First-principles data

Crystal; Space group; Method; Lowest optical phonon at the zone centre (negative if imaginary) [cm⁻¹]
Cd4S2SeTe; Pmmm; SevenNet-0 (machine-learned potential); -77.03
Al₄TeSe₂S; P3m1, trigonal; PET-OMat-S+D3(BJ) (machine-learned potential); 12.82